According to DFT-HSE06, nickel substituting for manganese in θ-MnN (1 in every 16 substituted) has a D(E) averaged from about 0.4 eV below to about 0.4 eV above E_F of 0.194 states/eV per atom, a spin polarization ratio near the Fermi energy of 7.85 % and a maximum site-projected spin moment of 3.730 μ_B.